Computed values

TlCr2F6 (C2, #5) | r2SCAN+U | magnetic moment 0.0 μB/atom
FePO4 (Pnma) | r²SCAN | magnetic moment 0.0 μB/atom
Bi2O2Se (C2/m, #12) | HSE06+D3 | magnetic moment 0.0 μB/atom
zinc blende ZnS (F-43m, #216) | PBE | magnetic moment 0.0 μB/atom
Cs3YF6 (R-3c, #167) | r²SCAN | magnetic moment 0.0 μB/atom
Cs2KMnF6 (I4/mmm, #139) | r2SCAN+U+rVV10 (remark: the magnetic order is undecided) | magnetic moment 0.4 μB/atom
PbAlF7 (Cmme, #67) | r2SCAN+rVV10 | magnetic moment 0.0 μB/atom
Rb2NaBiCl6 (Fm-3m, #225) | HSEsol | magnetic moment 0.0 μB/atom
HfNb6C (I4/mmm, #139) | r2SCAN+rVV10 | magnetic moment 0.0 μB/atom
S (P3_121, #152) | r2SCAN+rVV10 | magnetic moment 0.0 μB/atom
Ca3EuN2H2 (C2/m, #12) | r²SCAN (remark: the magnetic order is undecided) | magnetic moment 0.9 μB/atom
GdCrAlB6 (Imm2) | PBE | magnetic moment 0.0 μB/atom
LiMn2AlO6 (R3, #146) | r2SCAN+U | magnetic moment 0.6 μB/atom
Eu2GdTaO6 (P21/c) | PBE | magnetic moment 0.7 μB/atom
TiBr2 (P-3m1, #164) | r2SCANh | magnetic moment 0.0 μB/atom
ZrNi4Rh (F-43m) | PBEsol | magnetic moment 0.0 μB/atom
PaIr2Ga (P6_3/mmc, #194) | r²SCAN | magnetic moment 0.0 μB/atom
Na2MnAlH6 (Fm-3m, #225) | r²SCAN (remark: the magnetic order is undecided) | magnetic moment 0.4 μB/atom
B19 TiPt (Pmma) | PBE | magnetic moment 0.0 μB/atom
TcRhGeAs (Pmc21) | PBEsol | magnetic moment 0.0 μB/atom
Li2TlBO4 (I-42m) | r²SCAN | magnetic moment 0.0 μB/atom
NaCu2GeTe4 (I-42m, #121) | r²SCAN | magnetic moment 0.0 μB/atom
BaNi4BeAs3 (Cmcm, #63) | r²SCAN | magnetic moment 0.0 μB/atom
LuRu3SiB (P6/mmm, #191) | r²SCAN | magnetic moment 0.0 μB/atom